DFT results

compound  space group  system  method  remark  result
quartz (silicon dioxide)  P3_221  Mg dopant on a Si site neighboring an O vacancy (MgSi–VO), spin state with total moment 0 μB for defect charge +2 and 1 μB for defect charge +1, metastable form of the defect at charge +1  r2SCAN  it has rearranged away from the named sites; an unsure charge correction; such energies were too low in their lab check  vertical PL energy, conduction band electron captured by the defect at q = +2 1.56 eV; vertical optical ionization energy, hole to the valence band, initial charge state +2 5.05 eV
V_O in a-In-Ga-Sn-O (In:Ga:Sn = 4:1:1)  -  E_F − E_CBM = 0, Δμ = 0 with respect to ½O2  r2SCAN  a learned potential made the glass; not checked against measurements  standard deviation of the formation energy over sites, charge state +2 0.77 eV
a-InGaZnO (In:Ga:Zn = 1:4:1)  -  O atom (bonded to 1 In and 2 Ga; 3.88 Å from the defect) at an O vacancy (charge +2; the missing O was bonded to 3 Ga; nearest metals Ga at 1.6 Å, Ga at 2.3 Å, Ga at 3.0 Å, Ga at 3.2 Å and Ga at 3.3 Å)  HSE06 on r²SCAN geometries  such values missed their lab check; a learned potential made the glass; includes a lasting rearrangement of the glass  ¹⁷O C_Q 6.07 MHz
the reaction MoCp(CO)2(NO)* → Mo(CO)2(NO)* + (Cp)* on Mo(321) precovered with 10.8 NH per nm²  -  1.67 nm² cell  RPBE//rev-vdW-DF2  the barrier may be far too high, as the path may not begin at the reactant's lowest pose; only an estimate, as no saddle converged; it binds differently on the clean surface; the clean surface's value is doubtful  change in transition-state energy from the clean surface, with both energies relative to the gas 4.96 eV
dissociation of adsorbed SiH3CH3 into adsorbed CH3 and SiH3 on the Ni/Si-terminated NiSi(111) surface bearing 1.9 acetylacetonate (acac) per nm²  -  1.54 nm² cell, acac: acetylacetonate  rev-vdW-DF2  this method missed its lab check on clean surfaces' barriers; only an estimate, as no saddle converged  barrier height from the adsorbed reactant to the transition state 1.55 eV; reverse activation barrier from the separately adsorbed products 2.45 eV; E_TS − E(gas-phase reactant) 1.15 eV
monoclinic zirconium dioxide  -  Zn dopant on a Zr site (ZnZr), spin magnetic moments of 1 and 0 μB in charge states -1 and -2, respectively  DD-r²SCAN  one charge is never the lowest (negative U)  ΔQ in the one-dimensional configuration coordinate diagram (-1/-2) 3.07 amu^½ Å; largest single-atom relaxation between charge states -1 and -2 0.24 Å
SiCl3F* on Si-terminated ZrSi2(021) (c < a < b)  -  -  r²SCAN+rVV10//rev-vdW-DF2  the same calculation in rev-vdW-DF2 missed its lab check on binding energies  harmonic Gibbs free energy of adsorption at 10 Pa and 200 °C 0.84 eV; harmonic Gibbs free energy of adsorption at 10 Pa and 300 °C 1.08 eV; harmonic Gibbs free energy of adsorption at 10 Pa and 400 °C 1.31 eV
Fe monomer on Rh(100)  -  -  transition-state theory on r²SCAN+rVV10  this method missed its lab check on barriers; the program warned about an electronic state; the prefactor is assumed, and may be tenfold off  single-path rate of place exchange between adatom and surface atom at 25 °C 4.4e-11 s⁻¹; single-path rate of place exchange between adatom and surface atom at 100 °C 1.8e-06 s⁻¹; single-path rate of place exchange between adatom and surface atom at 250 °C 0.32 s⁻¹; single-path rate of place exchange between adatom and surface atom at 400 °C 260 s⁻¹